Calculated properties

Task: estimate the DFT (LDA) result for a 2D slab of H2 Mn1 O2.
Answer: net magnetic moment μ 1.00 μ_B/atom

Task: estimate the DFT (LDA) result for the (001) surface of ZrNi4As2 (space group P42/mnm) (5.6 Å film) (remark: doubtful: it includes the strain energy of another functional's geometry).
Answer: surface energy 2.14 J/m^2

Task: estimate the revPBE result for C1 In1 La1 Nb1 (space group P63mc, no. 186).
Answer: N(E) within ~0.4 eV of E_F 0.661 states/eV per atom

Task: estimate the DFT (r2SCAN) result for Al4 As3 In2 P2 Sb1 (space group Cm, no. 8).
Answer: ρ 4.170 g cm⁻³, average nearest-neighbor distance 2.452 Å, length of lattice vector a 17.98 Å, cell length b 4.122 Å, unit-cell parameter c 8.232 Å and conventional unit cell angle β 103.1 deg

When Al2O3 (phase not stated) is measured, the mean surface energy is 0.905 J/m² (polycrystal).
Q: What does PBE+D3(BJ) give for the (010) surface of Al2O3 (space group Pnnm) (9.7 Å film) (remark: doubtful: it includes the strain energy of another functional's geometry)?
A: The surface energy is 1.82 J/m^2.

Q: What does MACE-MPA-0 (machine-learned potential) give for V(S)[0] (next to 2 Hf and 1 Ti) in Hf1 S2 Se2 Ti1 (space group Pm, no. 6) (24-atom supercell, elemental reference states) (remark: doubtful: it includes the strain energy of another functional's geometry)?
A: The energy of formation is 2.55 eV.

Q: What does DFT-PBE give for a (11-20)-oriented film of Al1 Cu1 (thickness ≈ 8 Å, indexed as {110} in the underlying cubic cell, Rh substituted for the outermost Cu)?
A: The workfunction is 4.51 eV.

Q: What does DFT-PBEsol give for Al1 N2 Sc1 (space group P4/mmm, no. 123)?
A: The volume is 9.9 Å³/atom.